{"compound": "beta-silicon nitride", "space_group": "P6₃/m", "system": "aluminum–carbon complex (Al_Si–C_Si), charge 0, spin 1/2, about C1 symmetry, nucleus: N with 2 Si at 1.72 Å, with the most spin", "method": "DD-PBE0 on HSE06 geometries", "isotropic part of the nitrogen-14 hyperfine tensor [MHz]": 24.6, "¹⁴N anisotropic hyperfine constant b (A∥ = a + 2b) [MHz]": 36.3, "¹⁴N quadrupole coupling constant e²qQ/h [MHz]": 4.92, "N↑ − N↓ in the atom's Voronoi cell [electrons]": 0.753}